When the (100) surface of MgB2S4 (I4/m) (13.5 Å film) is calculated with MACE-MPA-0 (machine-learned potential), the γ_surf is 0.39 J/m². We ran LDA on a substitutional Be impurity at the Co site (Be_{Co}) in cubic Laves phase Co2Ti (25% Be-doped) and found that its density of states within about 0.4 eV of the Fermi energy is 0.988 states/eV per atom. When a (100) slab of GaZnCuIr (I-4m2) (7.6 Å thick film) is calculated with PBEsol, the γ_surf is 1.69 J/m². When PbPdF6 (R-3) is calculated with PBEsol, the unit-cell parameter a is 5.470 Å and the c-axis length is 15.06 Å.